Simulation summary

Q: What does r2SCAN give for interstitial P (P_i) diffusion in GaN (-1 charge state) (remark: In r2SCAN a form with the displaced host atom further from the guest, or the host further rearranged, lies up to 0.5 eV below the lowest compact form; this method missed its lab check)?
A: The (0 0 1) in-plane migration barrier is 1.40 eV.

Task: estimate the r2SCAN with HSE06 band edges result for antisite Hf on the Si sublattice (Hf_Si) in SrHfSi3O9 (space group P-6c2).
Answer: E_ZPL (electron capture, initial charge +1) 5.55 eV, Franck-Condon shift dFC for capture of an electron by a center of charge +1 1.70 eV, ⟨ħω⟩ (e⁻ capture, initial q = +1) 63 meV, classical barrier height Eb for radiationless electron capture at defect charge +1 2.17 eV, emission peak energy for radiative electron capture in charge state +1 3.84 eV and luminescence band width at 300 K for capture of an electron by the defect with charge +1 0.84 eV

Q: What does r2SCAN+rVV10 with HSE06 band edges give for a La-on-Hg substitution (La_Hg) in HgCdSeS (space group R3m) (in the growth that favours it most)?
A: The E_f(q = +1, EF = E_VBM) is 0.93 eV and the E_f(q = 0, EF = E_VBM) is 1.62 eV.

Task: estimate the r2SCAN result for the (0001) surface of Mo2C (space group P-31m) (ending in half a plane of C over 3 Mo).
Answer: mean in-plane tensile surface stress 1.2 N/m

Task: estimate the r2SCAN result for the (10-11) surface of delta-AuSn (space group P63/mmc) (ending in half a plane of Au over Sn).
Answer: work function Φ 4.5 eV

Q: What does r2SCAN with HSE06 band edges give for a Mg-on-Y substitution (Mg_Y) in Y2Hf2O5Se2 (space group I4/mmm) (in the growth that favours it most) (remark: further charges may be stable)?
A: The E_f(q = 0, EF = E_VBM) is 1.84 eV and the E_f(q = -1, EF = E_VBM) is 1.97 eV.

Q: What does r2SCAN+U give for double perovskite Ca2CoWO6(001) surface (outermost layer half a layer of Ca2O2, subsurface 2 O, from the bulk band edges)?
A: The ionization energy is 4.0 eV.

Q: What does r2SCAN with HSE06 band edges give for O on F's site in Sr2BN2F (space group Pnma) (remark: further charges may be stable)?
A: The E_ZPL (electron capture, initial charge 0) is 3.13 eV, the Franck-Condon shift dFC for capture of an electron by a center of charge 0 is 0.61 eV, the ⟨ħω⟩ (e⁻ capture, initial q = 0) is 51 meV, the S (Huang–Rhys, lower bound) for e⁻ capture at q = 0 is 11.9, the classical barrier height Eb for radiationless electron capture at defect charge 0 is 2.61 eV and the emission peak energy for radiative electron capture in charge state 0 is 2.52 eV.

Task: estimate the r2SCAN result for Sc8Se(10-10) surface (space group P-62m) (outermost layer Sc, subsurface Sc and Sc and, on the other side, outermost layer Sc2Se, subsurface Sc).
Answer: surface energy γ̄ (mean of top and bottom surfaces) 1.22 J m⁻² and mean direction-averaged surface stress (tensile positive) 0.8 N/m

Q: What does r2SCAN with HSE06 band edges give for the Zn vacancy (V_Zn) in ZnGa2GeN4 (space group I-42m)?
A: The no. of unpaired e⁻ (charge -1) is 1 and the no. of unpaired e⁻ (charge -2) is 0.00.

Task: estimate the r2SCAN result for the (001) surface of Co2ZnGa (space group I4/mmm) (ending in half a plane of Co over ZnGa).
Answer: shift of the outer Co atoms toward the vacuum, relative to the slab midplane -0.15 Å

Task: estimate the HSE06 result for a H–N defect pair (H_i–N_C) in C (space group Fd-3m) (remark: shallow levels aren't counted).
Answer: most positive stable net charge 1 e and lower limit of the stable charge-state range 0 e